Calculated properties

| compound | space group | system | theory | remark | result |
|---|---|---|---|---|---|
| Zr2PtNiGe4 | No. 6 | point defect Ga_Ge (next to 2 Ni and 1 Pt), 1 out of 16 | GGA-PBEsol | - | DOS within ~0.4 eV of EF 0.433 states/eV per atom |
| KAuBr3 | C2/m | (100) surface, 10.8 Å film | HSE06 | - | electron affinity χ 4.94 eV |
| TiTa3O6 | No. 148 | neutral point defect H_i, relative to the pure elements, supercell of 40 atoms | LDA | doubtful: it includes the strain energy of another functional's geometry | E_f -0.57 eV |
| chalcopyrite silver aluminum disulfide | - | point defect Pd_Al, 1 out of 8 | LDA | doubtful: the moment doesn't fit the electron count, so bands are partly filled on this k-mesh | total spin magnetic moment of the cell 1.598 μB; maximum local spin moment 0.510 μB |
| Nb4Mo3Cr | No. 123 | point defect Zr_Nb (8-fold site), 1 out of 16 | SG4 | doubtful: it includes the strain energy of another functional's geometry | ΔE_sub 0.50 eV |
| ordered WMo2Al0.5Ga0.5 | No. 47 | - | r²SCAN | - | incompressibility 251 GPa |
| TiMnSb | P4/nmm | - | r2SCAN+rVV10 | doubtful: it includes the strain energy of another functional's geometry | formation energy -0.25 eV/atom |
| BaCuZnAl | No. 160 | point defect Cd_Al, 1 out of 8 | N12 | doubtful: it includes the strain energy of another functional's geometry | ΔE_sub 0.33 eV |
| Sr2BiSbO2S3 | No. 8 | - | HSE06 | - | calculated VBM–CBM gap 1.88 eV |
| ordered In0.5Ga0.5As0.5Sb0.5 | No. 24 | - | HSE06 | - | calculated maximum bandgap in the neighbourhood of the Fermi energy 0.378 eV; calculated energy gap between occupied and unoccupied states 0.378 eV |
| IrCuAl2 | Cmme | - | r²SCAN | - | DOS within ~0.4 eV of EF 0.079 states/eV per atom |
| aluminium monoxycarbide | No. 122 | neutral point defect H_i, relative to the pure elements, supercell of 32 atoms | SevenNet-0 (machine-learned potential) | - | E_f 0.67 eV |
| CsCdAs | No. 129 | - | GGA-PBEsol | - | V/N 30.6 Å³ per atom |
| La3CoAl3Si2 | P-62m | (10-10) surface, 12.2 Å film | LDA | - | DOS within ~0.2 eV of EF 0.582 states/eV per atom |
| Pd8GaTe2(001) surface | No. 2 | 12.7 Å thick layer | r2SCAN+SOC | - | DOS within ~0.2 eV of EF 0.436 states/eV per atom |
| RbSr2BiO5 | Immm | (100) surface, 8.5 Å film | HISS+SOC | - | calculated VBM–CBM gap 3.55 eV |